HfMoPt4Si6 [Pm], Ga substituting for Si (next to 2 Hf, 2 Mo and 2 Pt), 1 in 12 / rev-vdW-DF2 (remark: doubtful: it includes the strain energy of another functional's geometry) / substitution energy E_sub 0.6 eV